{"formula": "monoclinic HfO2", "case": "complex formed by an O vacancy and a Ti-on-Hf substitution, charge -2, spin 1, on the O site with 4 Hf at a mean 2.20 Å, about C1 symmetry, nucleus: Ti with 6 O at 2.13 to 2.29 Å, part of the defect and with the most spin", "xc": "HSE06", "integrated spin magnetization in the atom's Voronoi volume [electrons]": 1.613, "local s-channel spin population (PAW-sphere projection) [electrons]": 0.011, "l = 1 component of the spin population in the atom's PAW sphere [electrons]": 0.015, "atomic d spin population ρd (PAW sphere) [electrons]": 1.434}
{"formula": "diamond cubic Si", "sg": "Fd-3m", "case": "complex formed by the vacancy and a substitutional Zn atom, charge -2, spin 1, about C3v symmetry, nucleus: Si with 3 Si at 2.37 Å, with the most spin, mean of 3 alike", "xc": "HSE06", "integrated spin magnetization in the atom's Voronoi volume [electrons]": 0.365, "local s-channel spin population (PAW-sphere projection) [electrons]": 0.053, "l = 1 component of the spin population in the atom's PAW sphere [electrons]": 0.112}
{"formula": "alpha-quartz SiO2", "sg": "P3221", "case": "complex formed by an interstitial H atom and a F-on-O substitution, charge +1, spin 1/2, about C1 symmetry, nucleus: F with 2 Si at 1.73 to 1.79 Å, part of the defect, 3.77 Å from the atom with the most spin", "xc": "HSE06", "remark": "this charge is never the stable one", "integrated spin magnetization in the atom's Voronoi volume [electrons]": 0.000}
{"formula": "zinc-blende SiGe", "case": "complex formed by an interstitial H atom and a C-on-Si substitution, an ordered alloy, charge 0, spin 1/2, about C3v symmetry, nucleus: Ge with 4 Si at 2.40 to 2.41 Å, 3.92 Å from the atom with the most spin, mean of 6 alike", "xc": "HSE06", "integrated spin magnetization in the atom's Voronoi volume [electrons]": 0.004, "local s-channel spin population (PAW-sphere projection) [electrons]": 0.001, "l = 1 component of the spin population in the atom's PAW sphere [electrons]": 0.001}
{"formula": "4H-SiC", "case": "complex formed by a Si vacancy and a F-on-C substitution, 4H polytype, charge 0, spin 1/2, on the hexagonal site of C and the quasi-cubic site of Si, about C1 symmetry, nucleus: Si with 4 C at 1.83 to 1.90 Å, 1.83 Å from the atom with the most spin, the 2nd highest in isotropic coupling's size of 3 such", "xc": "HSE06", "integrated spin magnetization in the atom's Voronoi volume [electrons]": 0.004, "local s-channel spin population (PAW-sphere projection) [electrons]": -0.003, "l = 1 component of the spin population in the atom's PAW sphere [electrons]": -0.008, "atomic d spin population ρd (PAW sphere) [electrons]": 0.009}
{"formula": "sinoite (Si2N2O)", "case": "Fe-on-Si substitution, charge +1, spin 3/2, about C1 symmetry, nucleus: Si with 1 O at 1.61 Å and 3 N at 1.71 to 1.75 Å, 3.04 Å from the atom with the most spin", "xc": "r2SCAN on HSE06 geometries", "remark": "the ground state is unsure", "integrated spin magnetization in the atom's Voronoi volume [electrons]": 0.015}
{"formula": "beta-Si3N4", "case": "interstitial C atom, charge -1, spin 1/2, about Cs symmetry, nucleus: Si with 4 N at 1.73 to 1.74 Å, 4.8 Å from the atom with the most spin, mean of 2 alike", "xc": "r2SCAN on HSE06 geometries", "integrated spin magnetization in the atom's Voronoi volume [electrons]": 0.001}
{"formula": "InGaZnO4", "sg": "P2/m", "case": "Zn on Ga's site, Ga and Zn ordered in rows, charge +1, spin 1, about Cs symmetry, nucleus: O with 2 Ga at 1.91 to 2.15 Å and 2 Zn at 1.97 to 2.01 Å, 2.61 Å from the atom with the most spin, mean of 2 alike", "xc": "r2SCAN on HSE06 geometries", "remark": "a mean over unlike nuclei or directions", "integrated spin magnetization in the atom's Voronoi volume [electrons]": 0.053}